Within transition-state theory on rev-vdW-DF2//r2SCAN+rVV10, bis(tert-butylimido)bis(dimethylamido)molybdenum adsorbed on a full inhibitor layer of butylphosphonic acid (bound by BuPO3H2 + OH* → PC4H10O3* + H2O; 3.4 per nm²), less one molecule per cell, on a-SiO2 (4.1 OH/nm²) (1.45 nm² cell, gas at 10 Pa) (remark: not checked against measurements; one patch of a glass that a learned potential made; the slab has a lower form; with estimated vibrations) is found to have a log10 θ_mol,eq (fractional, non-reactive) at 250 °C of -7.4.